Calculated properties

We ran r²SCAN+D3(BJ)-ATM on an atomically thin sheet of Bi2Sb2Se3Te3 (Cm) (2 layers) (remark: doubtful) and found that its valence band maximum below the vacuum level is 5.73 eV.
When a Pb_Ga center in cadmium indium gallium selenide (CdInGaSe4) (I-4) (1 in 5) is calculated with DFT-PBE (remark: doubtful: the moment doesn't fit the electron count, so bands are partly filled on this k-mesh), the total magnetization of the cell is 0.750 μB and the largest atomic spin magnetic moment is 0.095 μB.
When a neutral In vacancy (site 2 of 2) in In2GaP3 (P3m1) (24-atom cell) is calculated with DFT-PBEsol, the calculated maximum gap around the Fermi energy is 0.445 eV and the calculated energy of the lowest unoccupied state relative to the highest occupied state is 0.000 eV.
When PtPdRu2Ni2Si3 (Amm2) is calculated with DFT-PBEsol, the formation energy per atom is -0.59 eV per atom.
We ran PBE0 on the (0 0 1) facet of rock-salt ScN (6.8 Å film) and found that its E_vac − E_CBM is 2.49 eV.
When the (0 1 0) facet of scandium indium nitride (Sc3In2N5) (Immm) (9.1 Å film) is calculated with rev-vdW-DF2, the valence band maximum below the vacuum level is 4.26 eV.
We ran DFT-PBEsol on a Ge_As center in potassium gold arsenide (K5AuAs2) (P63/mmc) (1 in 8) (remark: doubtful: the moment doesn't fit the electron count, so bands are partly filled on this k-mesh) and found that its total magnetization of the cell is 0.600 μB and its largest atomic spin magnetic moment is 0.089 μB.
We ran HSEsol on the (1 0 0) facet of BiCuSeO (P4/nmm) (7.9 Å film) and found that its calculated VBM–CBM gap is 1.18 eV. In experiments on bulk BiCuSeO (ZrCuSiAs type, P4/nmm), the band gap is 0.8 eV.
We ran DFT-PBEsol on Sc2BiO4Br (P4/mmm) and found that its orientationally averaged electronic relative permittivity εr,∞ is 4.610, its isotropically averaged refractive index n(λ → ∞) is 2.147 and its optical birefringence (extraordinary minus ordinary) is -0.084.
We ran rev-vdW-DF2 on an atomically thin sheet of Mg2H2O3 (P-3m1) (1 layer) and found that its cleavage energy Ecl is 0.39 J/m^2.
When the (0 1 0) facet of In6As5Sb (Cm) (6.5 Å film) is calculated with DFT-PBEsol, the mean nearest-neighbour (NN) spacing is 2.643 Å, the distance between the top and bottom atomic planes of the slab is 4.855 Å and the shortest interatomic contact is 2.611 Å.
We ran SevenNet-l3i5 (machine-learned potential) on Zr2S3O (Pmc21) and found that its mean atomic volume is 16.1 Å3/atom.
We ran DFT-r2SCAN on indium gallium aluminum antimonide (InGaAl2Sb4) (Cm) and found that its mean atomic volume is 30.7 Å3/atom.
We ran r²SCAN+rVV10 on an atomically thin sheet of cadmium iodide (CdI2) (R-3m) (3 layers) and found that its E_vac − E_CBM is 3.88 eV.
When a neutral V_Na center in Na6O2BrCl (Fm-3m) (40-atom cell) is calculated with DFT-PBEsol, the total magnetization of the cell is 0.999 μB and the largest atomic spin magnetic moment is 0.255 μB.
When hafnium telluride (HfTe2) (P-3m1) is calculated with PBE+D3(BJ), the lattice constant a is 3.877 Å and the c-axis lattice parameter is 6.563 Å. As measured, HfTe2 (P-3m1) has a = 3.95, c = 6.69 Å (1T).